Computed values

ZrAu$_{3}$ in Pmmn was studied in GGA-PBEsol, where its K$_{0}$ equals 171 GPa.

Within r²SCAN, Cd2GeO4 in R-3 is found to have a K$_{0}$ of 40 GPa.

Within r2SCAN+rVV10, HgSn$_{3}$SbP in P2$_{1}$/m is found to have a K$_{0}$ of 38 GPa.

Ni2Si3 in P63/mmc was studied in r²SCAN, where its K$_{0}$ equals 172 GPa.

Within r²SCAN, Sc$_{3}$Te$_{2}$S in Immm is found to have a K$_{0}$ of 71 GPa.

Within GGA-PBEsol, SrPd5 in P6/mmm is found to have a K$_{0}$ of 130 GPa.

Th$_{5}$As$_{4}$Se in Immm was studied in r2SCAN+rVV10, where its K$_{0}$ equals 108 GPa.

Ag$_{2}$GaAlS$_{4}$ in I$\bar{4}$ was studied in r2SCAN+rVV10, where its K$_{0}$ equals 72 GPa.

Within r²SCAN, NiAsSe in P213 is found to have a K$_{0}$ of 109 GPa.

Within r2SCAN+rVV10, Ti$_{6}$ON$_{2}$ in P$\bar{3}$1m is found to have a K$_{0}$ of 196 GPa.

Ba2SrMoO6 in P21/c was studied in r²SCAN, where its K$_{0}$ equals 111 GPa.

Within r²SCAN, Y$_{3}$Si$_{3}$O$_{10}$F in P2$_{1}$/c is found to have a K$_{0}$ of 130 GPa.